First-principles data

## the aqueous cleavage of the Si-N bond of Si(OH)2F-NHSiH3 (a cluster model of silicon nitride) by OH⁻, 3 further explicit waters, etchant at 1 mol/L, associative path
ωB97M-V/C-PCM//B3LYP-D4 results
remark: this method missed its lab check
Gibbs energy of the fourth transition state relative to the separated reactants (Si-N breaks, 25 °C): -0.5 kJ/mol
Gibbs energy of the product complex relative to the separated reactants (25 °C): -51.8 kJ/mol

## the aqueous cleavage of the Si-Si bond of SiH3-SiH3 (a cluster model of silicon) by NH3, 3 further explicit waters, etchant at 1 mol/L, direct path with no adduct
LC-ωPBE-D3(BJ)/SMD//B3LYP-D4 results
remark: this method missed its lab check; the change with temperature is unreliable
log10 of the Eyring rate per bond in s⁻¹ (80 °C, 1 mol/L of etchant): -11.2

## ScSi (Cmcm, no. 63), point defect v(Si)
PBEsol + transition-state theory with r2SCAN vibrations results
remark: the same calculation in r2SCAN missed its lab check on diffusion in compounds
log10 of the defect's own diffusion coefficient in cm²/s at 300 °C (along c): -7.4

## Ta2N (P-31m, no. 162), vacancy-mediated copper diffusion, substituting for Ta, as a complex with a vacant Ta site
HSE06 on r2SCAN geometries results
remark: not checked against measurements; a hybrid on so coarse a k-mesh is unreliable in a metal; activation energies built on it missed their lab check
migration barrier (within the (001) plane): 3.47 eV